Computed values

DFT (r2SCAN) gives SrRu2S6 (space group P-31m, #162) an elastic constant C44 of 67.71 GPa, a Poisson's ratio (Hill average) of 0.265, a longitudinal speed of sound in a polycrystal of 6.050 km/s, a transverse speed of sound in a polycrystal of 3.419 km/s and an elastic Debye temperature of 423.9 K.

optB86b-vdW predicts that PuRu2Si2 (space group Fmmm, #69) (+1.2% isotropic strain within the (001) plane) (remark: not the ground state) has a magnetic moment of 0.00 μB per atom.

hybrid DFT (HSE06) gives Lu3YO6 (space group R-3) a calculated smallest direct gap of 5.473 eV.

DFT (r2SCAN) gives ScIn3C3 (space group P6_3/mmc, #194) a volume of 15.5 Å³ per atom.